First-principles data

Within r²SCAN+rVV10, a free-standing (111) slab of monoclinic (P21/c) Hf₀.₅Zr₀.₅O₂ with 6 cation layers (Hf and Zr in alternate planes, bare, doped with 1 Ge for Hf per 49 Å² cell, dopants in the outermost cation layer) (remark: this method missed its lab check; includes a lasting rearrangement of the host) is found to have a ΔE_seg(Ge) relative to the middle of the film, < 0 if favorable of -0.912 eV per Ge. Within LDA on r²SCAN+rVV10 geometries, a free-standing (001) slab of monoclinic (P21/c) ZrO₂ with 6 cation layers (2×1 cell, bare, doped with 1 Ge for Zr per 54 Å² cell, dopants in the outermost cation layer) (remark: the same calculation in r2SCAN+rVV10 missed its lab check; the doped film is only metastable with the dopants in the middle) is found to have a ΔE_seg(Ge) relative to the middle of the film, < 0 if favorable of -1.194 eV per Ge.